DFT results

* Hf14ZrVO32 (space group P1): r2SCAN meta-GGA mass per unit volume 9.54 g/cm3, energy above the lowest-energy combination of other phases 18 meV per atom, cohesive energy per atom 7.67 eV atom⁻¹
* chalcopyrite ZnGeSb2, potassium in an interstitial position (K_i): a hydrogen-like model (on r2SCAN's band mass) (remark: a hydrogen-like estimate) EC − ED 0.00 eV, ionization energy of the deepest defect level, measured from the nearer band edge 0.00 eV
* triclinic TiGe16Si15S48 (space group P1), gap: HSE06, wavelength: 589, thickness: 500: r2SCAN+D4 with independent particles and HSE06's gap spread in the absorption edge across light polarizations 0.30 eV, absorption coefficient at 589 nm 0.00 per μm, photovoltaic efficiency limit for an absorber thickness of 500 nm 11.3 %, electronic contribution to the relative permittivity at the independent-particle level 6.07
* triclinic SrMg15Ta8N24 (space group P1): r2SCANh V/N 13.4 Å^3/atom